Compound	Symmetry	Case	Functional	Remark	Result
Y2ZnAl3	P3m1	-	DFT-LDA	doubtful: it includes the strain energy of another functional's geometry	formation energy -0.5 eV per atom
Sr2PdAg	P4/mmm	-	DFT-LDA	-	computed band gap 0.0 eV
BaNi3O4	Cmmm, #65	using the BaCu3O4 cell parameters	r2SCAN meta-GGA	doubtful: the run may have ended in a false, metastable or unconverged electronic or spin state	lowest optical phonon at the zone centre (negative if imaginary) -1029 cm⁻¹
YAgAl	P-62m	on the lattice of YCuAl	HSE03+SOC	-	computed band gap 0.0 eV
Hf2Zr2CN3	Pmmm	-	DFT (PBEsol)	-	lowest optical phonon at the zone centre (negative if imaginary) 103.7 cm⁻¹; electron-phonon coupling constant λ 0.560; electrons' mean free path at 300 K 7.327 nm
HfPb2GeO8	Cmm2, #35	-	DFT (PBEsol)	without LO-TO splitting	highest zone-center phonon frequency 732 cm⁻¹
Ti3ZnAl3Si2	P-62m, #189	-	r2SCAN meta-GGA	-	density of states within about 0.2 eV of the Fermi level 0.632 states/eV per atom
SnSSe	P21/m	-	evGW@r2SCAN	-	computed smallest direct gap 2.070 eV